Simulation summary

Calculations on gaseous H3PO3 (name: phosphonic acid) with r2SCAN-D4//ωB97X-D3(BJ) (remark: this method's mean absolute error is over its lab check's limit) yield a VIE of 11.18 eV.

Calculations on an N atom (bonded to 2 C and Si, and to Ru of the surface) of intact adsorbed SiMe3(NEt2) on bare Ru(0001) slab (coverage 0.99 per nm²) with RPBE ΔSCF on r2SCAN+rVV10 geometries (remark: not checked against measurements) yield a core-level N 1s binding-energy shift (relative to N bonded to 2 C and Si in gaseous SiMe3(NEt2), after adding the adsorbate-free surface's work function) of 0.59 eV.

With r2SCAN, we obtain for cubic indium phosphide InP [F-43m] (in tension along [210], other stresses relaxed) an elastic strain energy per atom under a tensile strain of 1% of 0.6 meV atom⁻¹, an elastic strain energy per atom under a tensile strain of 2.5% of 3.9 meV atom⁻¹, an elastic strain energy per atom under a tensile strain of 5% of 15.4 meV atom⁻¹, an elastic strain energy per atom under a tensile strain of 7.5% of 34.0 meV atom⁻¹, an elastic strain energy per atom under a tensile strain of 10% of 59.1 meV atom⁻¹ and an elastic strain energy per atom under a tensile strain of 12.5% of 89.9 meV atom⁻¹.

With r2SCAN+rVV10, we obtain for the short-circuited Pt/BaTiO3/Pt heterostructure (tetragonal P4mm film, all layers (001)-oriented) (17 cation planes thick, ending in TiO2, at -2% biaxial strain, fcc Pt strained to fit the film, abrupt single-domain model, at the interface that the polarization points away from) (remark: not checked against measurements) an areal density of contacts between oxygen in the film and platinum in the electrode of 13.2 per nm², a closest O(film)···Pt(electrode) contact of 2.12 angstrom, a mean contact distance d(O_film–Pt_electrode) of 2.12 angstrom, an areal density of contacts between titanium in the film and platinum in the electrode of 26.5 per nm², a closest Ti(film)···Pt(electrode) contact of 2.93 angstrom and a mean contact distance d(Ti_film–Pt_electrode) of 2.93 angstrom.